{"formula": "ordered InP0.25As0.75", "sg": "P3m1", "xc": "BEEF-vdW", "lowest optical phonon at the zone centre (negative if imaginary) [cm⁻¹]": 32.19}